gas-phase ligand exchange Co(acac)2 + AlH(CH3)2 → CoH(acac) + Al(acac)(CH3)2, acac: acetylacetonate by transition-state theory with Eckart tunneling on r2SCAN-D4//ωB97X-D3(BJ) (remark: not checked against measurements; in ωB97M-V at 300 °C it's limited by collisions, so only an upper bound; overstated, as the saddle lies below the reactants) => log10 of the rate constant in cm³ molecule⁻¹ s⁻¹ (100 °C, high-pressure limit) -9.5, log10 of the rate constant in cm³ molecule⁻¹ s⁻¹ (200 °C, high-pressure limit) -9.4, log10 of the rate constant in cm³ molecule⁻¹ s⁻¹ (300 °C, high-pressure limit) -9.4, log10 of the rate constant in cm³ molecule⁻¹ s⁻¹ (400 °C, high-pressure limit) -9.6
gas-phase reaction (cod)Rh(acac) + SiHCl3 → (cod)Rh(SiCl3) + acacH, Hacac: acetylacetone (enol), acac: acetylacetonate, cod: 1,5-cyclooctadiene by transition-state theory with Eckart tunneling on ωB97M-V//ωB97X-D3(BJ) (remark: not checked against measurements) => log10 of the rate constant in cm³ molecule⁻¹ s⁻¹ (100 °C, high-pressure limit) -24.2, log10 of the rate constant in cm³ molecule⁻¹ s⁻¹ (200 °C, high-pressure limit) -22.2, log10 of the rate constant in cm³ molecule⁻¹ s⁻¹ (300 °C, high-pressure limit) -20.9, log10 of the rate constant in cm³ molecule⁻¹ s⁻¹ (400 °C, high-pressure limit) -20.0